Simulation summary

formula & symmetry & case & method & remark & result \\
\hline
bare amorphous InGaZnO4 & - & Si atom (in SiH3; bonded to 3 H, and to O of the surface; one of 2 alike) of reacted Si2H6 (split into H3OSi (with O from the slab, with no bond to the surface) and SiH3 (on O)), coverage 0.86 per nm² & r2SCAN ΔSCF on r2SCAN+rVV10 geometries & its lab check passed, but had no case like this; one small patch, and a learned potential made the glass; other products may be lower & binding energy Eb of the silicon 2p3/2 level with respect to the vacuum level of the surface without adsorbates (calibrated to one measured line) 107.04 eV \\
CH3OH* dissociation into CH3* and OH* on F-precovered Mo(110) (10.7 F/nm²) & - & supercell area of 1.12 nm² & optB88-vdW//rev-vdW-DF2 & the same calculation in rev-vdW-DF2 missed its lab check on clean surfaces' barriers; the layer rearranges into a lower form than its reference; the layer has a lower arrangement that the search missed; counts from the reactant's rearranged layer; the top may be too high, as its layer is in a higher form than the reactant's & activation energy from the adsorbed reactant 1.20 eV \\
amorphous SiO2 with 4.1 Si-CH3 groups/nm² & - & C atom (in C6H10; bonded to 2 C, and to C of the surface) of reacted 3-hexyne (turned into C7H13 (with CH3 from the slab, on Si)), areal coverage of 0.69 per square nanometer & r2SCAN+rVV10 & one small patch, and a learned potential made the glass; other products may be lower & d_min(C–C) 1.35 angstrom; d_max(C–C) 1.51 angstrom; d(C–C) to the surface 1.50 angstrom; height relative to the topmost heavy atom of the surface before adsorption -0.1 angstrom \\
t-phase HfO2 (P42/nmc) with 6.25% Yb (cation-site basis) and 1.56% compensating O vacancies (O-site basis) & - & zero stress, one Hf30Yb2O63 special quasirandom structure (SQS) & DFT-HSE06 & not checked against measurements; the tetragonal cell is distorted, and is tetragonal only on average; 4f levels left out & theoretical energy band gap (counting any defect levels) 6.03 eV \\
gas-phase dissociative ionization e⁻ + WO(NMe2)2 → WO(NMe2) + NMe2⁺ + 2 e⁻ & - & - & r2SCAN-D4//ωB97X-D3(BJ) & not checked against measurements; a ground state's spin is unsure; the ion is taken intact, though it has a lower isomer & Eth (thermochemical, 0 K) 12.59 eV \\
single gas-phase pair of neutral O and Cl atoms & - & lowest-energy state found, with respect to the isolated atoms & scalar-relativistic ωB97M-V & not checked against measurements & energy relative to the separated atoms at R = 0.8 Å 68.44 eV; energy relative to the separated atoms at R = 0.9 Å 35.70 eV; energy relative to the separated atoms at R = 1 Å 17.44 eV; energy relative to the separated atoms at R = 1.1 Å 7.358 eV; energy relative to the separated atoms at R = 1.2 Å 1.894 eV; energy relative to the separated atoms at R = 1.3 Å -0.949 eV \\
β-Si3N4 & P63/m & Mn on Si's site, charge +1, spin 1, about Cs symmetry, nucleus: Si with 4 N at 1.72 to 1.75 Å, 2.95 Å from the atom with the most spin, mean of 2 alike & r2SCAN on HSE06 geometries & - & N↑ − N↓ in the atom's Voronoi cell 0.009 electrons \\
amorphous In-Ga-Zn-O (In:Ga:Zn = 5:1:6) & - & O atom (neighbours Zn at 1.95 Å (which has 4 O), Zn at 2.03 Å (4 O), Zn at 2.10 Å (4 O), In at 2.12 Å (4 O); 2.12 Å from the defect) at an O vacancy (charge +2; the missing O was bonded to 2 In and 2 Zn; nearest metals Zn at 2.0 Å, Zn at 2.4 Å, In at 2.4 Å, In at 2.7 Å and Zn at 3.0 Å), broadened by 1 eV, energy scale aligned to the experimental peak of ZnO & r2SCAN with half a core hole & such values missed their lab check; a learned potential made the glass & photon energy at which the O K-edge absorption cross section first reaches 0.25 Mb 531.19 eV; O K-edge absorption centroid position in the 528–548 eV window 538.56 eV; O K-edge XAS peak position (1st of 4 peaks) 533.7 eV; O K-edge absorption peak energy (2nd of 4 peaks) 535.6 eV; energy of the 3rd of 4 peaks in the O K-edge XAS spectrum 537.8 eV; O K-edge XANES peak energy (peak 4 of 4) 541.4 eV \\
the gas-phase dissociative ionization e⁻ + BFI → BI⁺ + F + 2 e⁻ & - & - & ωB97M-V//ωB97X-D3(BJ) & not checked against measurements & Eth (thermochemical, 0 K) 14.89 eV \\
AlF3 adsorbed on Ru(0001) & - & - & detailed balance with unit sticking on RPBE//rev-vdW-DF2 & the same calculation in rev-vdW-DF2 missed its lab check on binding energies & desorption rate constant at 200 °C, log10(k/s⁻¹) 8.3; desorption rate constant at 300 °C, log10(k/s⁻¹) 9.7; desorption rate constant at 400 °C, log10(k/s⁻¹) 10.6 \\
non-polar orthorhombic (Pbcn) HfO2 with N on 3.12% of the anion sites and compensating vacancies on 1.56% of the O sites & - & stress-free, Hf32O61N2 cell & HSE06 on r2SCAN+rVV10 geometries & not checked against measurements & theoretical energy band gap (counting any defect levels) 4.47 eV \\
single gas-phase pair of neutral Ar and Tl atoms & - & lowest-energy state found, classical scattering from the repulsive branch, Ar incident on Tl at rest, as a function of laboratory energy & scalar-relativistic r2SCAN & not checked against measurements & nuclear stopping cross section at 120 eV 156 eV Å²; nuclear stopping cross section at 359 eV 282 eV Å²; nuclear stopping cross section at 1195 eV 505 eV Å²; nuclear stopping cross section at 3586 eV 778 eV Å² \\